r²SCAN run on tetragonal W₄Nb (I4/mmm) finished: ρλ product along [001] = 14.44 10⁻¹⁶ Ω m²
r²SCAN run on tetragonal Pt₃WMg₂ (P4/mmm) finished: ρλ product along [001] = 18.24 10⁻¹⁶ Ω m²
r²SCAN run on tetragonal In₂Zr₃Si (P4/mmm) finished: ρλ product along [001] = 65.18 10⁻¹⁶ Ω m²
GGA-PBEsol run on tetragonal CuTiHf (P4/nmm) finished: ρλ product along [001] = 21.95 10⁻¹⁶ Ω m², ν (Hill average) = 0.306, longitudinal sound speed in the polycrystalline material = 4.659 km/s, polycrystalline shear wave velocity = 2.462 km/s, θD^el = 322.4 K
r²SCAN run on tetragonal diniobium carbide (P4₂/mnm) finished: ρλ product along [001] = 10.33 10⁻¹⁶ Ω m²
r²SCAN run on HfCo2ZnGe2 (P-3m1) finished: ρλ product along [001] = 11.31 10⁻¹⁶ Ω m²
r²SCAN run on tetragonal NiZrSi (P4/nmm) finished: ρλ product along [001] = 36.75 10⁻¹⁶ Ω m²
r²SCAN run on tetragonal PdHf₂ (I4/mcm) finished: ρλ product along [001] = 22.11 10⁻¹⁶ Ω m²
GGA-PBEsol run on Ag2ZnGa2 (P-3m1) finished: ρλ product along [001] = 13.16 10⁻¹⁶ Ω m²
GGA-PBEsol run on tetragonal AlLa₂Te (P4/mmm) finished: ρλ product along [001] = 18.02 10⁻¹⁶ Ω m²
GGA-PBEsol run on trigonal PtRh₂W₃ (P3m1) finished: ρλ product along [001] = 17.01 10⁻¹⁶ Ω m²
r²SCAN run on tetragonal Cu₂CaAs₂ (I4/mmm) finished: ρλ product along [001] = 19.09 10⁻¹⁶ Ω m²
r²SCAN run on trigonal Ga₃ZnY₂ (P3m1) finished: ρλ product along [001] = 16.55 10⁻¹⁶ Ω m²
r²SCAN run on hexagonal Al₃Cu₂Sr (P6/mmm), cell parameters taken from SrAg₂Al₃ finished: ρλ product along [001] = 15.50 10⁻¹⁶ Ω m²
GGA-PBEsol run on SrZn2PtGe (I4mm), on the lattice of SrMg2PtGe finished: ρλ product along [001] = 11.36 10⁻¹⁶ Ω m²
r²SCAN run on hexagonal AuB₃ (P6̄m2) finished: ρλ product along [001] = 35.07 10⁻¹⁶ Ω m²
GGA-PBEsol run on trigonal Sn₂AuAg₃ (P3̄m1) finished: ρλ product along [001] = 10.72 10⁻¹⁶ Ω m²
GGA-PBEsol run on Ti2Zn (P-62m) finished: ρλ product along [001] = 15.80 10⁻¹⁶ Ω m²
r²SCAN run on TaNbMo3 (I4mm) (remark: doubtful) finished: ρλ product along [001] = 9.802 10⁻¹⁶ Ω m²
r²SCAN run on tetragonal ZnPt₂ScLa (I4̄m2), cell parameters taken from SrScPt₂Zn finished: ρλ product along [001] = 17.44 10⁻¹⁶ Ω m²
GGA-PBEsol run on alpha-zirconium finished: ρλ product along [001] = 9.389 10⁻¹⁶ Ω m²
r²SCAN run on tetragonal SnZn₂La₃ (P4/mmm), cell parameters taken from La₃Zn₂Al finished: ρλ product along [001] = 20.05 10⁻¹⁶ Ω m²
GGA-PBEsol run on trigonal IrLaCa (P3m1) finished: ρλ product along [001] = 43.83 10⁻¹⁶ Ω m², ν (Hill average) = 0.330, longitudinal sound speed in the polycrystalline material = 2.586 km/s, polycrystalline shear wave velocity = 1.302 km/s, θD^el = 137.4 K
r²SCAN run on Ni2CuAl2 (P3m1) finished: ρλ product along [001] = 11.22 10⁻¹⁶ Ω m²
r²SCAN run on tetragonal AlTiSb (P4/nmm) finished: ρλ product along [001] = 20.73 10⁻¹⁶ Ω m²
r²SCAN run on hexagonal AgBaSi (P6₃/mmc), cell parameters taken from BaCuSi finished: ρλ product along [001] = 52.92 10⁻¹⁶ Ω m²
GGA-PBEsol run on rhombohedral Au₅W (R32) (remark: doubtful: the cells may be in different spin or electronic states, so their differences needn't come from the stated change) finished: ρλ product along [001] = 10.26 10⁻¹⁶ Ω m²
r²SCAN run on hexagonal IrLaSb (P6₃/mmc) finished: ρλ product along [001] = 12.17 10⁻¹⁶ Ω m²
GGA-PBEsol run on trigonal Zn₂AgSrSi₂ (P3̄m1) finished: ρλ product along [001] = 13.42 10⁻¹⁶ Ω m²
GGA-PBEsol run on tetragonal In₄Sr (I4/mmm) finished: ρλ product along [001] = 53.50 10⁻¹⁶ Ω m²
r²SCAN run on tetragonal SnAgBa (P4/nmm) finished: ρλ product along [001] = 384.3 10⁻¹⁶ Ω m²
r²SCAN run on tetragonal Au₂Mg₂Ca (I4/mmm) finished: ρλ product along [001] = 12.14 10⁻¹⁶ Ω m²